First-principles data

At the GGA-PBEsol level, the (100) face of MoTi4C4 in I4/m (10.1-Å-thick slab) shows a surface energy γ of 2.80 J/m².